DFT results

Within DFT (r2SCAN), PdVGe in No. 62 is found to have an energy above competing phases of 47 meV/atom and a states at Fermi level of 0.17 per eV per atom.
AlGe3N5 in Pna21 was studied in DFT (r2SCAN), where its volume equals 12.1 Å³/atom.
Within r²SCAN+rVV10, RuBi₂O₇ in No. 4 is found to have a magnetic moment of 0.00 μB/atom.
RuCrBa₂O₆ in No. 164 was studied in DFT (r2SCAN), where its volume equals 13.0 Å³/atom.
Experimentally, BaSO4 (Pnma) has a cohesive energy of 2929 kJ/mol, or 5.06 eV per atom (298 K, enthalpy of atomisation at 298.15 K). Experimentally, BaSO4 (orthorhombic, Pnma) has a density of 4.5 g/cm³ (298 K). BaSO4 in I-42m was studied in DFT (r2SCAN), where its density equals 3.88 g/cm³ and its cohesive energy equals 5.13 eV/atom.
Within DFT (r2SCAN), TiGe2N4 in P-3m1 is found to have a volume of 11.5 Å³/atom.
VNb₂S₄ in No. 51 was studied in hybrid DFT (HSE06), where its theoretical band gap equals 0.80 eV.
WGa9 in C2/m was studied in DFT (r2SCAN), where its density equals 6.84 g/cm³, its energy above competing phases equals 46 meV/atom, its cohesive energy equals 3.35 eV/atom and its states at Fermi level equals 0.19 per eV per atom.
Within r²SCAN+U, ReMnF₆ in No. 148 is found to have a largest atomic moment of 4.26 μB, a magnetisation of 0.21 T and a lead of parallel spins over the best other order of 11.9 meV per magnetic atom.
Within DFT (r2SCAN), AlNiGe₂ in No. 164 is found to have a magnetic moment of 0.00 μB/atom.
Within PBEsol+DMFT at 600 K with a fixed double counting, SnCo₂Sc in No. 139 (double counting: fixed, bands: pbesol, kelvin: 600) is found to have a magnetic ions' share of the states at the poorer edge of the gap by DMFT, taken as 0 if there is no gap or a wide band sets it of 0.00 %.
As measured, CdO (Fm-3m) has a bulk modulus of 140 GPa. Within r²SCAN+rVV10, zinc-blende cadmium(II) oxide is found to have a bulk modulus of 111 GPa.